| Compound | Space group | System | Method | Remark | Result |
|---|---|---|---|---|---|
| β-trisilicon tetranitride | P6_3/m | substitutional Ir on the Si site, net spin 1 μB at charge 0 and 2 μB at charge -1 | r2SCAN meta-GGA | the spin is unsure | generalized coordinate change ΔQ, charge states 0/-1 1.61 amu^½ Å; maximum displacement of any atom between the q = 0 and q = -1 geometries 0.14 Å |
| monoclinic hafnium dioxide | P2_1/c | Mo interstitial defect, net spin 1 μB at charge +3 and 2 μB at charge +2, in a metastable form at charge +3 | HSE06 hybrid DFT | - | generalized coordinate change ΔQ, charge states +3/+2 1.99 amu^½ Å; maximum displacement of any atom between the q = +3 and q = +2 geometries 0.10 Å |
| wurtzite gallium(III) nitride | P6_3mc | Mo interstitial defect, net spin 0 μB at charge +4 and 1 μB at charge +3, in a metastable form at charge +3 | HSE06 hybrid DFT | - | generalized coordinate change ΔQ, charge states +4/+3 3.01 amu^½ Å; maximum displacement of any atom between the q = +4 and q = +3 geometries 0.18 Å |
| 4H-carborundum | - | complex of the C vacancy and substitutional Mg on the Si site, on the hexagonal site of Si and the quasi-cubic site of C, net spin 1 μB at charge +1 and 0 μB at charge 0 | HISS | - | generalized coordinate change ΔQ, charge states +1/0 0.99 amu^½ Å; maximum displacement of any atom between the q = +1 and q = 0 geometries 0.10 Å |
| indium gallium zinc oxide (InGaZnO4) | P2/m | complex of a native O interstitial and a H interstitial defect, with its cations ordered, net spin 1 μB at charge 0 and 0 μB at charge -1 | HISS | one charge is never the lowest (negative U) | generalized coordinate change ΔQ, charge states 0/-1 6.11 amu^½ Å; maximum displacement of any atom between the q = 0 and q = -1 geometries 0.64 Å |
| beta-gallia | - | substitutional Te on the O site, on the O site with 3 Ga neighbours at a mean 1.91 Å, net spin 0 μB at charge +6 and 1 μB at charge +5, in a metastable form at charge +6 | HISS | it has rearranged away from the named sites; the same atoms are lower as another defect; one charge is never the lowest (negative U); an unsure charge correction | generalized coordinate change ΔQ, charge states +6/+5 4.04 amu^½ Å; maximum displacement of any atom between the q = +6 and q = +5 geometries 0.50 Å |
| diamond-cubic Ge | Fd-3m | Ti on Ge's site, net spin 1 μB at charge -1 and 2 μB at charge -2, in a metastable form at charge -1 | HISS | it has rearranged away from the named sites; a lower state was found; this level is far from its measurements | generalized coordinate change ΔQ, charge states -1/-2 1.76 amu^½ Å; maximum displacement of any atom between the q = -1 and q = -2 geometries 0.10 Å |
| hafnium orthosilicate (HfSiO4) | I4_1/amd | O vacancy, net spin 0 μB at charge +2 and 1 μB at charge +1 | DD-r2SCAN | one charge is never the lowest (negative U) | generalized coordinate change ΔQ, charge states +2/+1 6.95 amu^½ Å; maximum displacement of any atom between the q = +2 and q = +1 geometries 0.84 Å |
| α-quartz silicon dioxide | P3_221 | C interstitial defect, net spin 0 μB at charge 0 and 1 μB at charge -1 | HISS | - | generalized coordinate change ΔQ, charge states 0/-1 5.93 amu^½ Å; maximum displacement of any atom between the q = 0 and q = -1 geometries 0.63 Å |
| diamond cubic elemental silicon | Fd-3m | Hf interstitial defect, net spin 3 μB at charge +1 and 2 μB at charge 0 | HISS | the spin is unsure | generalized coordinate change ΔQ, charge states +1/0 0.79 amu^½ Å; maximum displacement of any atom between the q = +1 and q = 0 geometries 0.04 Å |
| monoclinic zirconium oxide | P2_1/c | O vacancy, on the O site with 4 Zr neighbours at a mean 2.21 Å, net spin 1 μB at charge +1 and 0 μB at charge 0, in a metastable form at charge +1 | DD-r2SCAN | - | generalized coordinate change ΔQ, charge states +1/0 2.03 amu^½ Å; maximum displacement of any atom between the q = +1 and q = 0 geometries 0.10 Å |
| alpha-aluminium oxide | - | Ir interstitial defect, net spin 1 μB at charge +2 and 0 μB at charge +1 | HISS | - | generalized coordinate change ΔQ, charge states +2/+1 4.64 amu^½ Å; maximum displacement of any atom between the q = +2 and q = +1 geometries 0.29 Å |
| cubic yttrium(III) oxide | - | O vacancy, net spin 1 μB at charge +1 and 0 μB at charge 0 | HSE06 hybrid DFT | - | generalized coordinate change ΔQ, charge states +1/0 1.74 amu^½ Å; maximum displacement of any atom between the q = +1 and q = 0 geometries 0.08 Å |
| bixbyite indium sesquioxide | Ia-3 | substitutional Sc on the In site, on the In site with 6 O neighbours at a mean 2.19 Å, net spin 1 μB at charge +1 and 0 μB at charge 0 | HISS | - | generalized coordinate change ΔQ, charge states +1/0 3.19 amu^½ Å; maximum displacement of any atom between the q = +1 and q = 0 geometries 0.26 Å |